Simulation summary

According to DFT-PBEsol, SrCaPbTiO6 [I-4] (remark: doubtful: the cell and its end members may not have kept one structure) has an energy of mixing from Sr2PbTiO6 and Ca2PbTiO6 in the I4/m structure of -0.852 meV/atom.